With HSE06 ΔSCF on r²SCAN+rVV10 geometries, we obtain for a surface Hf atom (bonded to 6 O; 0.8 Å below the adsorbate-free surface's top heavy atom) beside intact adsorbed BF3 on bare monoclinic HfO2(001) (coverage 0.95 per nm²) (remark: its lab check passed, but had no case like this; the surface is metastable, as it has a lower form; partly dissociated, with a bond stretched by over 18%; at best metastable, as a reacted form is lower; a bond of the surface opens; less sure for a transition metal in a compound) a Hf 4f7/2 BE shift from the substrate signal of 0.08 eV.